Simulation summary

AlIrLu2 [Fm-3m]; PBE; cell volume per atom: 20 Å³/atom
MnRb4TeCl4 [Cm]; r2SCAN+rVV10; net spin moment: 0.0 μB per atom
TcHgF6 [P4/m]; r2SCAN; E_form: -2.1 eV atom⁻¹
Rh6Ca5Ge6 [Im-3m]; r2SCAN; density: 6.42 g/cm3; cohesive energy (E_coh): 4.64 eV atom⁻¹; DOS at E_F: 0.69 per eV per atom